Calculations on a surface O atom (bonded to 2 Hf, and to Hf of the adsorbate; 0.1 Å below the adsorbate-free surface's top heavy atom; one of 2 alike) beside the adsorbed product of the step O-H* + O-Hf(C5H5)(NMe2)2* → (O)2Hf(C5H5)(NMe2)* + HNMe2 (earlier: HfCp(NMe2)3 binds at O-H and loses NMe2 as HNMe2) on hydroxylated monoclinic HfO2(001), with 7.6 bridging OH per nm² (coverage 0.95 per nm²) with r2SCAN+rVV10 (remark: the product may have lower forms) yield a d_min(O–Hf) of 2.04 Å, a largest bonded O–Hf distance of 2.12 Å and an oxygen–hafnium bond distance to the adsorbate of 2.04 Å.